Simulation summary

Crystal, Symmetry, Functional, Remark, Result
monoclinic Cs(NH3)OH, P2_1/c, HSE06 hybrid DFT, -, theoretical least direct gap 5.89 eV; theoretical band gap with spin-orbit coupling 5.86 eV
CrVSe3, R-3, HSE06 hybrid DFT, -, theoretical least direct gap 0.56 eV
Ba3In2O5Te, P4/mmm, HSE06 hybrid DFT, -, theoretical least direct gap 0.70 eV; theoretical band gap with spin-orbit coupling 0.42 eV; theoretical least direct gap with spin-orbit coupling 0.42 eV
huntite-type YFe3(BO3)4, R32, HSE06 hybrid DFT, -, theoretical least direct gap 3.78 eV
monoclinic KHgMnCl5, C2/c, HSE06 hybrid DFT, -, theoretical least direct gap 3.11 eV; theoretical band gap with spin-orbit coupling 3.09 eV
orthorhombic Na2BaSi4, Ima2, HSE06 hybrid DFT, -, theoretical least direct gap 1.70 eV; theoretical band gap with spin-orbit coupling 1.56 eV
MgIn2S4, I-42m, HSE06 hybrid DFT, -, theoretical least direct gap 2.79 eV; theoretical band gap with spin-orbit coupling 2.77 eV
monoclinic K2TbTmS4, P2/m, HSE06 hybrid DFT, 4f levels left out, theoretical least direct gap 3.22 eV